DFT results

crystal & case & theory & remark & Si self-force constant along the softest principal axis [eV/Å²] & Si self-force constant in the principal direction of intermediate stiffness [eV/Å²] & largest eigenvalue of the on-site force-constant matrix of Si [eV/Å²] \\
\hline
zinc telluride (ZnTe) & Si replacing Te (Si_Te), defect charge of -2 & GGA-PBEsol & its small supercell probably lowers the symmetry & 11.3 & 11.4 & 11.4 \\